Calculated properties

## wurtzite gallium nitride, Ca–Mg defect pair (Ca$_{Ga}$–Mg$_{Ga}$), charge 0, spin 1, about C1 symmetry, nucleus: Ga with 4 N at 1.93 to 1.95 Å, 5.38 Å from the atom with the most spin
PBEsol on HSE06 geometries results
e²qQ/h for ⁶⁹Ga: 12.5 MHz
net spin within the atom's Voronoi cell: -0.002 electrons